Computed values

When Cd1 N2 Si1 (I$\bar{4}$2d) (-2.4% biaxial strain in the (001) plane) is calculated with HSE06, the lowest optical phonon frequency at Γ (imaginary shown as negative) is 134.4 cm^-1.